Simulation summary

Compound & Space group & Case & Functional & Remark & Result \\
\hline
gas-phase reaction ZnMe(O2CH) → ZnMe + O2CH & - & - & ωB97M-V//PBE0-D3(BJ) & not checked against measurements & bond dissociation enthalpy at 298 K 452.0 kJ/mol; reaction Gibbs free energy at 298 K and 1 bar 405 kJ/mol; reaction Gibbs free energy at 500 K and 1 bar 371 kJ/mol; reaction Gibbs free energy at 700 K and 1 bar 337 kJ/mol \\
reaction SiH3* → SiH2* + H* on Si-terminated ZrSi2(021) (axes c < a < b) & - & - & harmonic transition-state theory on r2SCAN+rVV10//rev-vdW-DF2 & the same calculation in rev-vdW-DF2 missed its lab check on barriers & 200 °C forward rate constant, log10(k/s⁻¹) 8.2; 300 °C forward rate constant, log10(k/s⁻¹) 9.0; 400 °C forward rate constant, log10(k/s⁻¹) 9.5; log10 of the backward rate constant in site⁻¹ s⁻¹ at 300 °C and unit coverages 5.7 \\
gas-phase dipolar dissociation e⁻ + SiH3OO → O2⁻ + SiH3⁺ + e⁻ & - & parent molecule: silylperoxyl radical & ωB97M-V//ωB97X-D3(BJ) & not checked against measurements & 0 K thermochemical limit for the reaction 9.72 eV \\
process e⁻ + Pt(O2CH)2 → Pt(O2CH) + O2CH⁻ (dissociative attachment, gas phase) & - & - & B2GP-PLYP-D3(BJ)//ωB97X-D3(BJ) & not checked against measurements & 0 K thermochemical limit for the reaction 1.24 eV \\
gaseous Rh(thd) & - & name: (2,2,6,6-tetramethyl-3,5-heptanedionato)rhodium & binary-encounter-Bethe (BEB) theory on Hartree-Fock orbitals with an ωB97M-V threshold & not checked against measurements; Hartree-Fock's electronic state may differ from DFT's; a ground state's spin is unsure; spin-contaminated & maximum total electron ionization cross section σ_max 35.8 Å²; electron impact energy at maximum σ_ion 78 eV \\
bixbyite In2O3 & Ia-3 & In-site As (AsIn), In site with S6 symmetry, charge state +2, free-carrier scattering neglected, defect concentration 1 × 10²⁰ cm⁻³, at 300 K, within the RTA & r2SCAN + T-matrix and Boltzmann transport & this method missed its lab check on dopants that give free carriers; the defect's scattering is probably a little low & 50% accumulation frequency of the lattice thermal conductivity 1.5 THz; phonon MFP at 50% thermal conductivity accumulation 130 nm \\
AlHBr2 adsorbed on the Al/Sc-terminated Al3Sc(111) surface & - & - & RPBE//rev-vdW-DF2 & the same calculation in rev-vdW-DF2 missed its lab check on binding energies; some starts fell apart, so it may be short-lived & ΔG of adsorption at 200 °C and a pressure of 10 Pa, harmonic adsorbate model 0.22 eV; ΔG of adsorption at 300 °C and a pressure of 10 Pa, harmonic adsorbate model 0.47 eV; ΔG of adsorption at 400 °C and a pressure of 10 Pa, harmonic adsorbate model 0.72 eV \\
gaseous Pd(nacnac)2 & - & nacnac: N,N'-dimethyl-2,4-pentanediiminato & PBE0-D3(BJ) & - & Pd-L bond length (L bound through N) 2.040 Å; central Pd atomic charge from intrinsic atomic orbitals 0.75 e; net atomic charge of the central palladium atom by Bader partitioning 0.79 e \\
oxygen vacancy in amorphous In–Ga–Zn–O (In:Ga:Zn = 1:1:4) & - & S1 (156-atom structural model) & HSE06 (relaxed in HSE06) + transition-state theory with r2SCAN prefactors & a learned potential made the glass; not checked against measurements; the highest saddle's energy is only estimated & log10 of the defect diffusion coefficient in cm²/s for charge state +2 at 100 °C -24.2; log10 of the defect diffusion coefficient in cm²/s for charge state +2 at 200 °C -19.4; log10 of the defect diffusion coefficient in cm²/s for charge state +2 at 300 °C -16.3; log10 of the defect diffusion coefficient in cm²/s for charge state +2 at 400 °C -14.1 \\
single hafnium adatom on a suspended pristine graphene membrane & - & at its final position after adsorption & r2SCAN+rVV10 & the spin state depends on the k-mesh & Hirshfeld magnetic moment of Hf 0.82 μ_B; total spin moment of the cell 2 μ_B \\
the aqueous cleavage of the Si-N bond of Si(NH2)2F-NH2 (a cluster model of silicon nitride) by OH⁻ & - & 3 further explicit waters, etchant at 1 mol/L, associative path & LC-ωPBE-D3(BJ)/SMD//B3LYP-D4 & this method missed its lab check; the change with temperature is unreliable; ωB97M-V's Si-N barriers are far below those from measured etch rates & common logarithm of the transition-state theory (TST) rate per bond per second in 1 molar etchant at 80 °C 0.6 \\
low-density amorphous InGaZnO4 (5.24 g/cm³) & - & O atom (bonded to 2 Ga and 1 Zn; 3.89 Å from the defect) at interstitial H (charge -1; as a hydroxyl; nearest metals Zn at 2.3 Å, Zn at 2.6 Å, In at 2.9 Å, In at 3.0 Å and In at 3.3 Å) & r2SCAN meta-GGA & such values missed their lab check; a learned potential made the glass; metals trap two of the electrons, and in HSE06 such forms are almost never as stable as charge +1 & oxygen-17 quadrupolar coupling C_Q 4.36 MHz; asymmetry parameter η of the electric field gradient tensor 0.45 \\